First-principles data

AM05 predicts that cubic Mo (Im3̄m) (+2.4% uniaxial deformation along [001]) (remark: doubtful) has an E_strain of 11.30 meV/atom.
PET-OMat-S (machine-learned potential) gives trigonal Ga₂AlAg₃S₆ (P31c) (uniaxially strained by +2.4% along [112̄0], zero transverse strain) an E_strain of 0.067 meV/atom and a uniaxial tensile stress (negative in compression) of 0.711 GPa.
PET-OMAD-S (machine-learned potential) gives Ca2Ta2O7 (Fd-3m) (-1% uniaxial strain along [110]) an E_strain of 1.018 meV/atom and a uniaxial tensile stress (negative in compression) of -2.536 GPa.
DFT (PBEsol) predicts that hexagonal Ir₆MoNb (P6̄m2) (uniaxially strained by +2.4% along [11̄00], zero transverse strain) has an E_strain of 15.45 meV/atom and a uniaxial tensile stress (negative in compression) of 14.06 GPa.
PET-OMAD-S (machine-learned potential) gives B2 FeSi (uniaxially strained by -1.5% along [001], zero transverse strain) an E_strain of 2.815 meV/atom and a uniaxial tensile stress (negative in compression) of -6.059 GPa.
SevenNet-0 (machine-learned potential) predicts that orthorhombic PtCoRhTa (Pmmm) (+1% uniaxial deformation along [001]) has an E_strain of 0.904 meV/atom and a uniaxial tensile stress (negative in compression) of 2.022 GPa.
PET-OMAD-S+D3(BJ) (machine-learned potential) predicts that tetragonal Na₂SiMoN₄ (I4̄) (+4.5% biaxial strain parallel to (001)) has an E_strain of 18.83 meV/atom and an average of the two in-plane principal stresses (tension taken as positive) of 4.897 GPa.
SevenNet-l3i5 (machine-learned potential) predicts that tetragonal AuCs₅O₂Te (P4/mmm) (-1.5% uniaxial deformation along [001]) has an E_strain of 0.869 meV/atom and a uniaxial tensile stress (negative in compression) of -0.480 GPa.
r2SCAN+SOC predicts that tetragonal Al₄Ga₃Ba₂Ge (P4̄m2) (+4.5% biaxial strain parallel to (001)) (remark: doubtful) has an E_strain of 28.50 meV/atom.
optB88-vdW predicts that Hf3ZrPd4Ge4 (Pm) (+1% biaxial strain in the (001) plane) has an E_strain of 2.577 meV/atom and an average of the two in-plane principal stresses (tension taken as positive) of 2.359 GPa.
DFT-LDA predicts that tetragonal ordered SrRhGe₀.₅Si₀.₅ (P4mm) ((001) in-plane biaxial strain of -3%, no out-of-plane cell relaxation) (remark: doubtful: it relaxed to a cell whose proportions differ from the given one's by over 8%) has an E_strain of 25.24 meV/atom and an average of the two in-plane principal stresses (tension taken as positive) of -6.476 GPa.
DFT (PBEsol) predicts that orthorhombic AlCu₂Ag₂ (Imm2) (-2% uniaxial deformation along [100]) (remark: doubtful) has an E_strain of 0.739 meV/atom.
PET-OMAD-S (machine-learned potential) predicts that monoclinic Sc₂O₃ (C2/m) (shear strain of +3.6% between the [001] and [010] directions) has an E_strain of 3.279 meV/atom and a tangential stress of 2.470 GPa.
PET-MAD-S 1.6+D3(BJ) (machine-learned potential) predicts that rhombohedral LaFCl₂ (R3m) (uniaxially strained by +1.5% along [11̄00], zero transverse strain) has an E_strain of 1.772 meV/atom and a uniaxial tensile stress (negative in compression) of 1.601 GPa.
DFT (PBEsol) gives cooperite (PtS) ((001) in-plane biaxial strain of +1.5%, no out-of-plane cell relaxation) an E_strain of 6.104 meV/atom and an average of the two in-plane principal stresses (tension taken as positive) of 3.946 GPa.
DFT (PBEsol) gives tetragonal ordered Sn₀.₂₅Ge₀.₅Si₀.₂₅Se₂ (P4̄) (-0.5% biaxial strain parallel to (100)) an E_strain of 0.242 meV/atom and an average of the two in-plane principal stresses (tension taken as positive) of -0.245 GPa.
vdW-DF2 predicts that ZnCN2 (R-3m) (-2% uniaxial strain along [1-100]) has an E_strain of 1.306 meV/atom and a uniaxial tensile stress (negative in compression) of -1.724 GPa.
SevenNet-l3i5 (machine-learned potential) gives orthorhombic CdErCsTe₃ (Cmcm) (uniaxially strained by +1.5% along [001], zero transverse strain) an E_strain of 1.058 meV/atom and a uniaxial tensile stress (negative in compression) of 0.572 GPa.
PET-MAD-S 1.6 (machine-learned potential) gives hexagonal Pb₃Ni₂IrLa₃ (P6̄2m) (-0.75% biaxial strain parallel to (0001)) an E_strain of 0.947 meV/atom and an average of the two in-plane principal stresses (tension taken as positive) of -0.882 GPa.
DFT (PBEsol) gives tetragonal AlCuNiMo (P4mm) ((100) in-plane biaxial strain of +2%, no out-of-plane cell relaxation) (remark: doubtful) an E_strain of 12.24 meV/atom.
PET-OMat-S (machine-learned potential) gives tetragonal NiFe₂B (I4̄) (+1% uniaxial deformation along [001]) an E_strain of 0.847 meV/atom and a uniaxial tensile stress (negative in compression) of 2.808 GPa.
MACE-MPA-0 (machine-learned potential) gives tetragonal CoPtSr₂Si₂ (P4̄m2) (+0.8% biaxial strain parallel to (001)) (remark: doubtful: it relaxed to a cell whose proportions differ from the given one's by over 8%) an E_strain of 0.520 meV/atom and an average of the two in-plane principal stresses (tension taken as positive) of 0.427 GPa.
r2SCAN+D3(BJ) predicts that rhombohedral Sb₈S₉ (R3̄m) (-2.4% uniaxial deformation along [11̄00]) has an E_strain of 3.038 meV/atom and a uniaxial tensile stress (negative in compression) of -1.670 GPa.
DFT (PBEsol) gives HfO2 (Pbcn) (+1.5% uniaxial strain along [001]) an E_strain of 1.663 meV/atom and a uniaxial tensile stress (negative in compression) of 3.193 GPa.
EAM (force field) gives orthorhombic Ni₃Pt₂Fe₂ (Cmmm) (uniaxially strained by +1% along [100], zero transverse strain) an E_strain of 1.086 meV/atom and a uniaxial tensile stress (negative in compression) of 2.932 GPa.
MACE-MPA-0+D3(BJ) (machine-learned potential) predicts that In2Ga4Te3S3 (Cm) (+4.5% shear strain between [010] and [001]) has an E_strain of 1.145 meV/atom and a tangential stress of 0.306 GPa.
r2SCAN meta-GGA predicts that La3Y2LuO9 (P3m1) (-1.5% biaxial strain in the (10-10) plane) has an E_strain of 2.168 meV/atom and an average of the two in-plane principal stresses (tension taken as positive) of -1.475 GPa.
r2SCAN meta-GGA gives rhombohedral AlBiO₃ (+1.2% uniaxial deformation along [112̄0]) an E_strain of 0.986 meV/atom and a uniaxial tensile stress (negative in compression) of 2.641 GPa.
PET-OMat-S (machine-learned potential) gives La2YScO6 (P-6m2) (-1% uniaxial strain along [0001]) an E_strain of 1.773 meV/atom and a uniaxial tensile stress (negative in compression) of -2.905 GPa.
MACE-MPA-0 (machine-learned potential) predicts that orthorhombic RuLaC₂ (Cmcm) (shear strain of +1.5% between the [001] and [100] directions) has an E_strain of 0.983 meV/atom and a tangential stress of 1.436 GPa.
PET-OMat-S (machine-learned potential) predicts that tetragonal Co₂Ru₃ (I4/mmm) (+1.2% uniaxial deformation along [001]) has an E_strain of 1.222 meV/atom and a uniaxial tensile stress (negative in compression) of 2.495 GPa.
PET-OMAD-S (machine-learned potential) predicts that double perovskite YBa₂SbO₆ (shear strain of +6.75% between the [110] and [001] directions) has an E_strain of 13.97 meV/atom and a tangential stress of 4.545 GPa.